Hf3Nb3C2N4 (space group Cm)
functional: PBEsol
computed bandgap: 0.0 eV

monoclinic Hf4O10Sn (space group C2/m, No. 12)
functional: r2SCAN
computed bandgap: 3.3 eV

monoclinic HfSb6Sr (space group Cm, No. 8), at 3 GPa
functional: LAK
computed bandgap: 0.0 eV

monoclinic Cl8ScTa (space group P2, No. 3)
functional: PBEsol0
computed bandgap: 3.8 eV